First-principles data

We ran HSE06-D3(BJ)//r²SCAN+rVV10 on the reaction Si2H6(g) → SiH3* + SiH3* (dissociative adsorption) at two top atoms that surface each other across a trough (bare Si and bare Si) on otherwise H-passivated Si(110) surface (1.25 nm² supercell) (remark: r2SCAN+rVV10 missed its lab check on barriers; a barrierless path may exist) and found that its activation barrier (from the adsorbed state) is 0.46 eV, its transition-state energy (relative to the separated reactants) is 0.02 eV, its reverse barrier is 2.65 eV and its overall barrier (largest rise from any state to a later one) is 0.46 eV.